Calculated properties

When an O atom (bonded to 2 In and 1 Zn; 3.32 Å from the defect) at interstitial H (charge -1; as a hydroxyl; nearest metals Zn at 2.3 Å, Ga at 2.4 Å, Zn at 2.7 Å, In at 2.8 Å and Ga at 2.8 Å) in amorphous multicomponent oxide with In, Ga and Zn cations in a mole ratio of 3:1:2 is calculated with LAK on r2SCAN geometries (remark: such values missed their lab check; a learned potential made the glass; it may ionize in a larger cell; metals trap two of the electrons, and in HSE06 such forms are almost never as stable as charge +1; includes a lasting rearrangement of the glass), the ¹⁷O quadrupolar coupling constant C_Q is 4.96 MHz.